CH₄N₂Te (Pnma) / r²SCAN+D3(BJ)-ATM+SOC / volume per atom: 13.7 Å³/atom
Sr4ZnCdGe4O2S12 (P-4) / DFT (PBEsol) / shear modulus (VRH average): 21.29 GPa / Hill-averaged Young's modulus: 55.42 GPa / stiffness matrix element C11: 78.58 GPa / stiffness matrix element C12: 37.37 GPa / stiffness matrix element C13: 26.52 GPa
BiMg₆Ca₃Sb₂As₃ (P31m) / hybrid DFT (HSE06) / calculated minimum direct band gap: 1.514 eV / hole effective mass mh* harmonically averaged over directions: 0.257 m_0
NaAc2FeS6 (Fm-3m) / DFT (PBEsol) / calculated bandgap: 0.00 eV